Hf3SeTe5 [P3m1] by MACE-MPA-0 (machine-learned potential) (remark: doubtful: it includes the strain energy of another functional's geometry) → formation enthalpy -0.92 eV/atom
Zr4N2SbS [P-6m2] by SevenNet-l3i5 (machine-learned potential) (remark: doubtful: it relaxed to a cell whose proportions differ from the given one's by over 8%) → Hill shear modulus 54.22 GPa, Young's modulus (Voigt–Reuss–Hill average) 146.7 GPa, elastic modulus C11 226.1 GPa, elastic modulus C12 118.4 GPa, elastic modulus C13 141.5 GPa, elastic modulus C33 245.6 GPa
stillwellite-type lead borophosphate, (10-10) plane strained biaxially by +2.4%, remaining dimensions unchanged by HSE06 → strong-absorption onset (α = 10 μm⁻¹) 6.309 eV, spectral reflectance at 589 nm 8.152 %, index of refraction at 589 nm 1.799, imaginary part of the refractive index at 589 nm 0.000, index of refraction at 193 nm 2.363, imaginary part of the refractive index at 193 nm 0.203
Al3P2As [P3m1] by PBEsol → static relative permittivity 10.9